Computed values

We ran r2SCAN on MnAu (space group Pm-3m) (remark: not the ground state) and found that its magnetic moment is 2.16 μB/atom.